Compound, Case, Method, Remark, Fermi level above the 4H-SiC VBM at which charge states +2 and +1 have equal formation energy [eV]
substitutional silicon on the carbon site in the vicinity of the polar-face 4H-SiC/SiO2 interface, "SiO2 on C-face 4H-SiC(000-1), interface 2, 5.8 Å deep in the 4H-SiC, site with 4 Si neighbours", DFT-r2SCAN, one site in one model; one charge is only metastable; the same calculation in HSE06 missed its lab check, -0.30